Calculated properties

Task: estimate the LDA result for a (1 0 0) slab of Ir1 La1 Si3 [I4mm] (8.5 Å slab).
Answer: E_vac − EF 4.40 eV

Q: What does WC give for a neutral Al vacancy (site 3 of 4) in Al4 In2 N1 P5 [P1] (24-atom supercell) (remark: doubtful)?
A: The net spin magnetic moment per cell is 0.017 μ_B and the maximum atom-resolved spin moment is 0.002 μ_B.

Q: What does r2SCAN give for C-site B (next to 2 Hf and 4 Ta) in C4 Hf1 Ta3 [Pm-3m] (substituted fraction x = 1/16)?
A: The a-axis length is 4.508 angstrom, the doped-site bond distance d_avg, averaged over the 6 nearest neighbours is 2.257 angstrom and the relative change in mean atomic volume is 0.510 %.

Q: What does PBE give for a (1 1 1) slab of vacancy-ordered double perovskite Cs2PbCl6 (12.5 Å slab)?
A: The surface energy per unit area is 0.05 J/m².